Simulation summary

According to r2SCAN+D4, Lu4S5O3 [Cm, No. 8] has a volume of 18.6 Å³/atom.

According to GGA-PBEsol, MoPt5Cu4 [P4/mmm, No. 123] has a volume of 13.6 Å³/atom.

At the PET-MAD-S 1.6 (machine-learned potential) level, Zr2AuZn [P4/mmm, No. 123] shows a volume of 19.0 Å³/atom.

According to PET-OMat-S (machine-learned potential), Pb4SnS4Se [Cm, No. 8] has a volume of 27.2 Å³/atom.